compound & space group & functional & compression modulus [GPa] \\
\hline
Pb2SbI & R-3m, #166 & r2SCAN+rVV10 & 36 \\